{"compound": "Ga5Mn2Nb", "space_group": "I4/mmm, #139", "method": "r2SCAN meta-GGA", "Nb 4d partial density of states at the Fermi level per eV per Nb atom": 0.84, "Mn 3d partial density of states at the Fermi level per eV per Mn atom": 0.62, "Ga 4s partial density of states at the Fermi level per eV per Ga atom": 0.047, "Ga 4p partial density of states at the Fermi level per eV per Ga atom": 0.16}
{"compound": "ErMnSn2", "space_group": "Pbam, #55", "method": "r2SCAN meta-GGA", "Er 5d partial density of states at the Fermi level per eV per Er atom": 0.65, "Mn 3d partial density of states at the Fermi level per eV per Mn atom": 0.70, "Sn 5s partial density of states at the Fermi level per eV per Sn atom": 0.039, "Sn 5p partial density of states at the Fermi level per eV per Sn atom": 0.33}
{"compound": "Co2SiY5", "space_group": "I4/mcm, #140", "method": "r2SCAN meta-GGA", "Y 4d partial density of states at the Fermi level per eV per Y atom": 0.63, "Co 3d partial density of states at the Fermi level per eV per Co atom": 0.42, "Si 3p partial density of states at the Fermi level per eV per Si atom": 0.23}
{"compound": "BPd6", "space_group": "Fddd, #70", "method": "r2SCAN meta-GGA", "Pd 4d partial density of states at the Fermi level per eV per Pd atom": 0.53, "B 2p partial density of states at the Fermi level per eV per B atom": 0.069}
{"compound": "F11NiPt2", "space_group": "Ibam, #72", "method": "r2SCAN+U+rVV10", "Ni 3d partial density of states at the Fermi level per eV per Ni atom": 0.047, "Pt 5d partial density of states at the Fermi level per eV per Pt atom": 2.01, "F 2p partial density of states at the Fermi level per eV per F atom": 0.43}
{"compound": "BiMn6O8(PO4)", "space_group": "F-43m", "method": "r2SCAN+U", "Bi 6s partial density of states at the Fermi level per eV per Bi atom": 0.022, "Bi 6p partial density of states at the Fermi level per eV per Bi atom": 0.038, "Mn 3d partial density of states at the Fermi level per eV per Mn atom": 0.39, "P 3p partial density of states at the Fermi level per eV per P atom": 0.003, "O 2p partial density of states at the Fermi level per eV per O atom": 0.17}
{"compound": "CuLa4Te3", "space_group": "P2/c, #13", "method": "r2SCAN+rVV10", "La 5d partial density of states at the Fermi level per eV per La atom": 0.95, "La 4f partial density of states at the Fermi level per eV per La atom": 0.10, "Cu 3d partial density of states at the Fermi level per eV per Cu atom": 0.063, "Te 5s partial density of states at the Fermi level per eV per Te atom": 0.006, "Te 5p partial density of states at the Fermi level per eV per Te atom": 0.071}
{"compound": "F6MgNaRb2", "space_group": "Fm-3m, #225", "method": "r2SCAN meta-GGA", "F 2p partial density of states at the Fermi level per eV per F atom": 1.61}
{"compound": "BaCoLa2Mg", "space_group": "P4/mmm, #123", "method": "r2SCAN meta-GGA", "Ba 5d partial density of states at the Fermi level per eV per Ba atom": 0.95, "La 5d partial density of states at the Fermi level per eV per La atom": 0.76, "La 4f partial density of states at the Fermi level per eV per La atom": 0.070, "Co 3d partial density of states at the Fermi level per eV per Co atom": 0.50}
{"compound": "BaPd2Ga2", "space_group": "C2/c", "method": "r2SCAN meta-GGA", "Ba 5d partial density of states at the Fermi level per eV per Ba atom": 0.44, "Pd 4d partial density of states at the Fermi level per eV per Pd atom": 0.19, "Ga 4s partial density of states at the Fermi level per eV per Ga atom": 0.041, "Ga 4p partial density of states at the Fermi level per eV per Ga atom": 0.51}
{"compound": "MgRhSn", "space_group": "F-43m, #216", "method": "r2SCAN meta-GGA", "Rh 4d partial density of states at the Fermi level per eV per Rh atom": 0.61, "Sn 5s partial density of states at the Fermi level per eV per Sn atom": 0.068, "Sn 5p partial density of states at the Fermi level per eV per Sn atom": 0.71}
{"compound": "Hf3N2Ti", "space_group": "Amm2, #38", "method": "r2SCAN meta-GGA", "Hf 5d partial density of states at the Fermi level per eV per Hf atom": 0.47, "Ti 3d partial density of states at the Fermi level per eV per Ti atom": 0.74, "N 2p partial density of states at the Fermi level per eV per N atom": 0.085}